DFT results

According to PBEsol, MgZnSSe [P3m1] has a G_VRH of 22.15 GPa, a Hill Young's modulus EH of 59.33 GPa, an elastic constant C11 of 95.15 GPa, an elastic constant C12 of 49.90 GPa and an elastic constant C13 of 39.83 GPa.
According to RPBE, SnGeSi [Imma] has a mean atomic volume of 27.7 Å³ per atom.
At the SevenNet-l3i5 (machine-learned potential) level, Ge₂Sn₂S₃Se [Cm] shows an E_f of -0.32 eV/atom.
At the HSE06@PBE level, Cd₂ZnS₂Se [P3m1] (+1.5% equibiaxial strain in (0001)) shows a calculated min. direct gap of 1.636 eV.
At the HSE06@PBE level, AlBN₂ [P6̄m2] shows a calculated min. direct gap of 3.821 eV.
According to AM05, Ti₃HfCN₃ [R3m] (remark: doubtful: it includes the strain energy of another functional's geometry) has an E_f of -1.60 eV/atom.
At the GLLB-SC level, Ge2TiSnO6 [I4mm] (at 6 GPa) shows a calculated min. direct gap of 4.093 eV.
At the SevenNet-l3i5 (machine-learned potential) level, CuZnS₂ [Pmc2₁] shows a mean atomic volume of 19.0 Å³ per atom.
According to PBE, RbAu₃Se₂ [P3̄m1] (+1.5% uniaxial strain parallel to [0001]) has an E_strain of 0.088 meV per atom and a uniaxial stress (+ tensile, − compressive) of 0.081 GPa.
At the PBE level, Pb₄GeSe₃Te₂ [Cm] shows a calculated density of 7.398 g/cm^3, a mean nearest-neighbour distance of 2.941 Å, a unit-cell parameter a of 7.890 Å, a b-axis length of 4.405 Å, a lattice parameter c of 18.16 Å and an angle β between the conventional lattice vectors a and c of 97.64 degrees.
According to HSE03, a 2D slab of InGaSe₂ (uniaxial strain of +3.2% parallel to the shortest primitive vector, no Poisson relaxation) has a calculated min. direct gap of 1.807 eV.
At the GFN1-xTB (tight binding) level, PbGe7 [Pmm2] shows a density of states within about 0.2 eV of the Fermi energy of 0.051 states/eV per atom, a G_VRH of 26.53 GPa, a Hill Young's modulus EH of 69.86 GPa, a polycrystalline Poisson's ratio ν (Hill average) of 0.317, a vL (polycrystal) of 4.171 km/s and a transverse sound velocity vt of the polycrystalline aggregate of 2.160 km/s.